Calculated properties

HSE06@PBE run on Cd2SeTe [P3m1], ε_biax = -1.5% in the (11-20) plane finished: calculated bandgap energy = 0.97 eV
r²SCAN run on stannite Cu2HgSnSe4 finished: cell length a = 5.868 Å, unit-cell edge length c = 11.48 Å, density = 6.402 g/cc, average nearest-neighbour interatomic distance = 2.474 Å, shortest bond length from Hg to its first coordination sphere = 2.688 Å, distance from mercury to the furthest atom in its first coordination sphere = 2.688 Å [observed: a = 5.818 Å (tetragonal), density 6.45 g/cm³ (tetragonal, experimental density)]
GGA-PBE run on Mg2CdHgTe4 [Cm], +2% biaxial strain in the (010) plane finished: V/N = 36.3 Å3/atom
LDA run on HgPbSTe [R3m] finished: electronic density of states near the Fermi level (within about 0.2 eV) = 0.241 states/eV per atom, average Fermi velocity = 4.981 10⁵ m/s, Hill-averaged shear modulus GH = 19.26 GPa, E_Hill = 52.65 GPa, stiffness matrix element C11 = 89.68 GPa, stiffness matrix element C12 = 54.49 GPa
rSCAN run on K2CuSbCl6 [Fm-3m] (remark: doubtful: it includes the strain energy of another functional's geometry) finished: formation energy from the elements = -1.39 eV/atom
GGA-PBE run on ZnIn6GeN8 [P3m1], shear strain of +3.38% between the [1-100] and [0001] directions finished: average nearest-neighbour interatomic distance = 2.040 Å, shortest bond length from Zn to its first coordination sphere = 2.033 Å, distance from zinc to the furthest atom in its first coordination sphere = 2.068 Å
PET-OMat-S (machine-learned potential) run on Ga2AsSb [P-4m2] finished: V/N = 26.8 Å3/atom
rVV10 run on GeBi2Sb2Se7 [P3m1], -1% biaxial strain in the (0001) plane finished: relative change in the (0001) interplanar spacing = 1.015 %
GGA-PBE run on MnFePd3Ni3 [Amm2], +0.75% uniaxial strain along [010] finished: electronic density of states near the Fermi level (within about 0.2 eV) = 0.702 states/eV per atom, electron spin polarization in an energy window around EF = -49.82 %, largest on-site spin moment = 3.683 μ_B, E(ε) − E(0) = 0.338 meV/atom, uniaxial stress (tension positive) = 1.053 GPa
GGA-PBEsol run on Ni3Sn2Bi2 [C2/m], ε_biax = +3% in the (001) plane finished: V/N = 19.5 Å3/atom
LDA run on Os2P2NCl [Pc], -0.75% uniaxial strain parallel to [010] finished: cell length a = 5.576 Å, length of lattice vector b = 5.556 Å, unit-cell edge length c = 5.602 Å, density = 10.02 g/cc, average nearest-neighbour interatomic distance = 2.090 Å, shortest bond length from Cl to its first coordination sphere = 2.254 Å
r²SCAN run on K3CrF6 [Fm-3m] finished: largest on-site spin moment = 2.870 μ_B